Computed values

## BiRhSe (#198), +1% biaxial strain in the (111) plane
r2SCAN results
total energy per atom referenced to zero strain: 2.395 meV per atom
mean in-plane stress (negative in compression): 1.860 GPa

## K2NiF4-type Ca2GeO4 (I4/mmm), +1.5% biaxial strain in the (001) plane
rigid-ion Morse (force field) results
total energy per atom referenced to zero strain: 3.958 meV per atom
mean in-plane stress (negative in compression): 3.484 GPa

## Heusler AlCo₂Ta, +2% biaxial strain in the (110) plane, other dimensions held
EAM (force field) results
total energy per atom referenced to zero strain: 9.254 meV per atom
mean in-plane stress (negative in compression): 5.036 GPa

## RuAl2 (Fddd), +1.2% uniaxial strain along [010]
AM05 results
total energy per atom referenced to zero strain: 1.883 meV per atom
longitudinal stress in uniaxial tension (+) or compression (−): 3.654 GPa

## Ga₆InP₇ (#119), +2% biaxial strain in the (110) plane
GFN1-xTB (tight binding) results
total energy per atom referenced to zero strain: 5.836 meV per atom
mean in-plane stress (negative in compression): 1.999 GPa

## Rh₂LaO₆ (#162), +2.4% biaxial strain in the (10-10) plane, other dimensions held
MACE-MPA-0 (machine-learned potential) results
total energy per atom referenced to zero strain: 13.28 meV per atom
mean in-plane stress (negative in compression): 6.100 GPa

## L12 Pt₃Co, +1.5% uniaxial strain along [110]
MACE-MPA-0 (machine-learned potential) results
total energy per atom referenced to zero strain: 2.486 meV per atom
longitudinal stress in uniaxial tension (+) or compression (−): 3.459 GPa

## CdRbSbCl₆ (#149), +2.4% biaxial strain in the (0001) plane
r2SCAN results
total energy per atom referenced to zero strain: 3.444 meV per atom
mean in-plane stress (negative in compression): 0.738 GPa

## In₆AsP₅ (#157), +4.5% shear strain between [11-20] and [1-100]
GFN1-xTB (tight binding) results
total energy per atom referenced to zero strain: 4.013 meV per atom
τ: 1.089 GPa

## C₁₄H₁₆Cl₂N₂O₆ (#2), +2.4% biaxial strain in the (100) plane, other dimensions held
rVV10 results
total energy per atom referenced to zero strain: 1.012 meV per atom
mean in-plane stress (negative in compression): 0.657 GPa

## CsVAs2O7 (C2), +4.5% biaxial strain in the (010) plane
PET-OMat-S (machine-learned potential) results
total energy per atom referenced to zero strain: 12.60 meV per atom
mean in-plane stress (negative in compression): 2.186 GPa

## SnPb₄Se₂Te₃ (#166), +2.25% biaxial strain in the (0001) plane
GFN1-xTB (tight binding) results
total energy per atom referenced to zero strain: 6.655 meV per atom
mean in-plane stress (negative in compression): 1.713 GPa